1. Sn3S2Se4 (Cm, no. 8): DFT (LDA) electron effective mass m* 0.26 m0
2. L12 PtNi3 (Pm-3m), (111) surface, 10.6 Å film: MACE-MPA-0 (machine-learned potential) specific surface energy 1.9 J/m^2
3. ordered Mg0.5Zn0.5O (P-4m2, no. 115), neutral zinc monovacancy, 32 atoms/cell: DFT (PBE) average nearest-neighbor outward relaxation at the defect site 0.255 Å, maximum host-atom displacement 0.257 Å
4. Al4Ga2NP2As3 (Cm): r2SCAN+D3(BJ) (remark: doubtful: it includes the strain energy of another functional's geometry) E_form -0.5 eV per atom